| Crystal | Space group | Case | Functional | Remark | Result |
|---|---|---|---|---|---|
| CaMgZnN2 | #164 | - | DFT-r2SCAN | without LO-TO splitting | top optical phonon 530 cm-1 |
| CaI3(SCN) | P-1 | - | DFT-HSE06 | - | theoretical least direct gap 2.26 eV |
| hexagonal ZrO | - | - | DFT-r2SCAN | - | energy given off in reacting with ice 3.78 eV per molecule |
| PbGe2Br3Cl3 | #1 | - | optB86b-vdW | - | density 4.39 g/cm³ |
| CsAuO2 | Cmcm | - | DFT-r2SCAN | - | energy of formation -0.90 eV/atom |
| KTe2O6 | #12 | - | DFT-r2SCAN | - | mean electron mass 1.22 m_e |
| Mn3CuAu | P4/nmm | - | DFT-r2SCAN | - | net moment 0.00 μB/atom |
| LiInI | #63 | wavelength: 610, thickness: 10 | r2SCAN+rVV10 | - | least plasma energy over polarisations 0.06 eV; width of the clear window above the lowest plasmon 1.05 eV; reflectance at 610 nm 46 %; plasmonic quality −ε1/ε2 at 610 nm 0.09; lightness L* 78; redness a* -7 |
| LaGaH | Cmcm | - | DFT-r2SCAN | - | theoretical band gap 0.00 eV |
| Y2HgO2 | #139 | - | DFT-r2SCAN | - | net moment 0.00 μB/atom |
| KNa2Au3H9 | #139 | - | r2SCAN with independent particles and HSE06's gap | - | limiting solar efficiency of a film 50 nm thick 25.1 % |
| LiBa2Fe2N3 | #15 | - | r2SCAN, averaged at 300 K | - | mean hole mass 0.95 mₑ |
| SrCuScSe3 | #63 | - | a calculation of effective masses (r2SCAN on HSE06's structure, without spin-orbit coupling) | - | hole mass in the lightest direction 0.31 mₑ; hole mass in the heaviest direction 1.82 mₑ; holes' distance to the next band at their edge 0.10 eV; electrons' least distance to the next band, among the states near their edge 0.15 eV; holes' least distance to the next band, among the states near their edge 0.04 eV; distance from the electrons' edge to the other spin's 0.00 eV |
| double perovskite Ba2LuBiO6 | - | - | DFT-HSE06 | - | volume 15.4 Å³/atom |
| RhAsO4 | Cmcm | - | DFT-r2SCAN | - | volume 11.4 Å³/atom |
| zircon-type NbBO4 | - | - | the Bethe-Salpeter equation (on r2SCAN's bands) | - | binding energy of the lowest singlet exciton by the Bethe-Salpeter equation 0.525 eV; height of the first bright exciton above the lowest singlet 0.000 meV; total oscillator strength of the first bright exciton 0.40 per nm³; best-polarised oscillator strength of the first bright exciton 1.2 per nm³; height of the lowest singlet exciton above the lowest triplet 96.7 meV |